First-principles data

crystal; symmetry; functional; mean free-carrier plasma frequency ω_pl [eV]
Zn4ScLi; Pmmm, orthorhombic; r²SCAN+rVV10, from the Fermi surface; 4.65
Zr2AsTe; P63/mmc, hexagonal; r²SCAN, from the Fermi surface; 3.81